Calculated properties

a mean-field microkinetic model on RPBE//rev-vdW-DF2 (worse than guessing on published processes) run on thermal ALD of Ru on Ru(0001) from RuO4, then SiH(CH3)3, doses: 10 Pa for 2 s then 100 Pa for 10 s, with 5 s purges (remark: this model missed its lab check; etching, with solid SiO2 favoured; that may be false, as this functional puts deposition too far uphill; etching may be this functional's error) finished: net Ru growth per cycle at 400 °C = -1.4 atoms/nm²
a mean-field microkinetic model on rev-vdW-DF2 (worse than guessing on published processes) run on thermal ALD of RuSi on Ru/Si-terminated CsCl-type RuSi(110) from Ru(dmbd)(CO)3, then Si2H6, doses: 10 Pa for 2 s then 100 Pa for 10 s, with 5 s purges, dmbd: 2,3-dimethylbutadiene (remark: this model missed its lab check; growth from the precursor alone may be false; the model has no sink for the precursor's carbon, so any that stays limits growth; self-limited growth, off the film's composition, with solid C favoured) finished: net Ru growth per cycle at 400 °C = 0.80 atoms/nm², net Si growth per cycle at 400 °C = 1.2 atoms/nm²